Simulation summary

formula, symmetry, functional, volume per atom [Å³/atom]
Co1 Cs1 O2, I4̄2d, r2SCAN+U, 18.2
Be1 N2 W1, Pbca, r2SCANh, 8.9